| Compound | Symmetry | Theory | Mass per unit volume [g/cm3] | Decomposition energy (negative if stable) [meV/atom] | Cohesive energy [eV/atom] |
|---|---|---|---|---|---|
| GeIrO4 | P2/c | r2SCAN | 9.15 | 136 | 4.98 |